Simulation summary

W (#229), ordered alloy formed by replacing 1 out of every 16 W atoms with Zr, charge-neutral W15Zr cell with Pm-3m symmetry, uniaxial tensile loading along [100], all other stress components relaxed to zero by r2SCAN meta-GGA → dilatation at 1% applied strain in tension 0.5 %, dilatation at 2.5% applied strain in tension 1.2 %, dilatation at 5% applied strain in tension 2.3 %, dilatation at 7.5% applied strain in tension 3.3 %, dilatation at 10% applied strain in tension 4.1 %, dilatation at 12.5% applied strain in tension 4.9 %